Computed values

Calculations on AgCuRb4P2 [C2/m, no. 12] (C2/m ordering, 33% unlike pairs) with DFT (r2SCAN) yield a ΔE relative to the C2/m ordered structure (100% unlike pairs) of 1.379 meV/atom.